Formula; Method; Remark; Result
interstitial H in amorphous In-Ga-Zn oxide (In:Ga:Zn = 1:1:4); r2SCAN; "a learned potential made the glass; the activation energy is too high, to judge by measurements"; standard deviation over samples of the barrier to long-range migration out of the deepest site, charge state +1 0.08 eV
H interstitial in amorphous In-Zn-O (In:Zn = 1:2); HISS; "a learned potential made the glass; the activation energy is too high, to judge by measurements"; standard deviation over samples of the barrier to long-range migration out of the deepest site, charge state +1 0.17 eV
interstitial H in amorphous In-Hf oxide (In:Hf = 5:1); r2SCAN; "a learned potential made the glass; the activation energy is too high, to judge by measurements on In-Ga-Zn oxides"; standard deviation over samples of the barrier to long-range migration out of the deepest site, charge state +1 0.16 eV
oxygen vacancy (V_O) in amorphous indium gallium zinc oxide with In:Ga:Zn = 3:1:1; DD-PBE0; "a learned potential made the glass; not checked against measurements"; standard deviation over samples of the barrier to long-range migration out of the deepest site, charge state +2 0.29 eV
oxygen vacancy (V_O) in amorphous indium gallium zinc oxide with In:Ga:Zn = 2:1:1; HISS; "a learned potential made the glass; not checked against measurements"; standard deviation over samples of the barrier to long-range migration out of the deepest site, charge state +2 0.20 eV